CaTiGe$_{2}$O$_{7}$ (#5) was studied in PBEsol, where its electron effective mass equals 2.36 m0.
O$_{2}$ClF (#9) was studied in PBEsol+D3, where its lowest q = 0 optical phonon frequency ν$_{opt}$ (minus sign if imaginary) equals 50.55 1/cm.
AgInGeSe$_{4}$ (#82) was studied in r²SCAN, where its average volume per atom equals 26.7 A^3/atom.
LiNbF$_{6}$ (lithium hexafluoroniobate) (#148) was studied in SevenNet-l3i5 (machine-learned potential) (remark: doubtful), where its average volume per atom equals 15.9 A^3/atom.